DFT results

With rVV10, we obtain for rhombohedral Sn$_{2}$Pb$_{2}$SeTe$_{3}$ [#160] a mean atomic volume of 33.4 Å^3/atom.
Calculations on cubic LaPdSb [#216] with HSE06 yield a mean atomic volume of 26.3 Å^3/atom.